Simulation summary

InSb3S2Te4 (P1), sheet, 1 layer by r²SCAN+D3(BJ) (remark: doubtful) → VBM depth below vacuum 5.52 eV